Simulation summary

tetragonal Al<sub>2</sub>LaLuO<sub>6</sub> [#121] by DFT (PBE) (remark: without LO-TO splitting) -> maximum zone-center phonon frequency (no LO-TO splitting) 736 1/cm
tetragonal GeO<sub>4</sub>Zr [#115], under 6 GPa pressure by DFT (PBE) (remark: doubtful) -> hole effective mass (harmonic mean over directions) 1.494 m_0